[PBEsol] Au-Ag compound AuAg₄ (I4/m), P = 2.5 GPa: atomic volume = 16 Å3/atom
[r2SCAN] Sr-Ni-Cu compound Sr₂NiCu (R3m): atomic volume = 30 Å3/atom